First-principles data

According to DFT (r2SCAN), orthorhombic Y3Ni4P4 [Immm, no. 71] has an interband ε2 (3 eV) of 9.6 and an interband ε2 (5 eV) of 8.1.

At the DFT (r2SCAN) level, monoclinic ZrZn11Al [C2/m, no. 12] (remark: metallic, and in good metals electrons carry most of the heat) shows a bulk over shear modulus of 1.66, a longitudinal sound speed of 5.11 km/s, a transverse sound speed of 2.96 km/s, a mean sound speed of 3.28 km/s, a Debye temperature of 398 K and a minimum lattice thermal conductivity of 1.0 W/(m K).

According to DFT (r2SCAN), tetragonal ScAsTe [P4/nmm, no. 129] has a field gradient Vzz (Sc) of 0.76 ×10²¹ V/m², a field gradient's asymmetry (Sc) of 0.00, a quadrupole coupling size (Sc) of 4.04 MHz, a highest NQR line (Sc) of 0.865 MHz, a field gradient Vzz (As) of -26.2 ×10²¹ V/m² and a field gradient's asymmetry (As) of 0.00.

At the DFT (r2SCAN) level, monoclinic Na2Mn2S3 [C2/c, no. 15] shows a bulk modulus of 39 GPa.

According to r²SCAN+U, monoclinic NaGeWO5 [C2/c, no. 15] has a formation energy of -2.08 eV per atom.

According to DFT (r2SCAN), monoclinic LaCuAl [C2/m, no. 12] has a resistivity times mean free path along worst axis of 19.0 ×10⁻¹⁶ Ω m².

According to DFT (r2SCAN), rhombohedral CdZn3Al8S16 [R3m, no. 160] has an energy above hull of 10 meV/atom, a cohesive energy of 4.09 eV/atom and a density of 3.35 g/cm³.

According to DFT (r2SCAN), SrErIO6 [P-31c] has a formation energy of -2.11 eV per atom.

At the DFT (r2SCAN) level, rhombohedral Sc2O3 [R-3c, no. 167] shows a field gradient Vzz (Sc) of 1.92 ×10²¹ V/m², a field gradient's asymmetry (Sc) of 0.00, a quadrupole coupling size (Sc) of 10.2 MHz, a highest NQR line (Sc) of 2.19 MHz, a field gradient Vzz (O) of -1.41 ×10²¹ V/m² and a field gradient's asymmetry (O) of 0.14.

At the r²SCAN+U+rVV10 level, monoclinic MnSb2F8 [C2/m, no. 12] shows a shear modulus of 14.2 GPa, a Young's modulus of 37.9 GPa, a Poisson ratio of 0.34, a density of 4.65 g/cm³, a hydrostatic bulk modulus of 37.0 GPa and a universal anisotropy index of 14.

At the DFT (r2SCAN) level, orthorhombic UPtGe [Imm2, no. 44] shows a net magnetic moment of 0.00 μB per atom.

At the DFT (r2SCAN) level, hexagonal SrRh6Sn3Sb [P-6m2, no. 187] shows a states at Fermi level with spin-orbit coupling of 0.36 per eV per atom.

According to DFT (r2SCAN), rhombohedral YMg2Pd4Sn [R-3m, no. 166] has an absorption of a small sphere in water (400 to 700 nm) of 22 μm²/μm³ and an absorption of a small sphere in water (700 to 1350 nm) of 5.5 μm²/μm³.

According to DFT (r2SCAN), Mn5Co6Al [Cmmm] has a resistivity times mean free path along worst axis of 18.6 ×10⁻¹⁶ Ω m² and a spin polarisation of current of 99 %.

According to DFT (r2SCAN), tetragonal YSc2GaC [P4/mmm, no. 123] has a formation energy of -0.70 eV per atom.

At the r²SCAN+rVV10 level, trigonal Cs3Pb2SnCl9 [P-3m1, no. 164] shows an electron density of states mass of 0.92 m_e, an effective density of conduction states at 300 K of 2.2e+19 per cm³, a distance to the next conduction band of 0.00 eV, a hole mass of 0.18 m_e, a hole density of states mass of 0.17 m_e and an effective density of valence states at 300 K of 1.8e+18 per cm³.

According to r²SCAN+rVV10 shifted to the HSE06 gap, NaLi2BiBr6 [R3] has a refractive index at long wavelengths of 2.03, an electronic permittivity of 4.13, a refractive index at 589 nm of 2.12, a birefringence at long wavelengths of 0.027, a birefringence at 589 nm of 0.033 and a Abbe number of 16.

According to DFT (r2SCAN), half-Heusler YPdBi [F-43m] has a distance to the next valence band of 0.00 eV.

At the DFT (r2SCAN) level, ScAu3 [I4/mmm] shows a reflectance (450 nm) of 41 %, a reflectance (550 nm) of 41 %, a reflectance (633 nm) of 51 % and a reflectance (650 nm) of 53 %.

According to DFT (r2SCAN), Ba2HgO3 [R-3m] has a theoretical least direct gap of 2.68 eV and a theoretical band gap with spin-orbit coupling of 2.60 eV.

According to DFT (r2SCAN), hexagonal Hf6PdGe2 [P-62m, no. 189] has an interband ε2 (3 eV) of 15 and an interband ε2 (5 eV) of 9.4.

According to DFT (r2SCAN), Y8P4S3 [C2/m] has an elastic constant (C11) of 198 GPa, an elastic constant (C12) of 29.3 GPa, an elastic constant (C13) of 31.8 GPa, an elastic constant (C22) of 192 GPa, an elastic constant (C23) of 33.7 GPa and an elastic constant (C33) of 191 GPa.

According to DFT (r2SCAN), orthorhombic GdSn2 [Cmcm, no. 63] has an elastic constant (C44) of 42.8 GPa, an elastic constant (C55) of 67.8 GPa and an elastic constant (C66) of 41.8 GPa.

At the DFT (r2SCAN) level, cubic Na6VH8 [Fm-3m, no. 225] shows a gap slope with pressure of 39.7 meV/GPa, a theoretical gap slope with log volume of -1.08 eV, a theoretical least direct gap slope with log volume of -1.08 eV, a log moment slope with log volume of 0.02 and a hydrostatic bulk modulus of 27.2 GPa.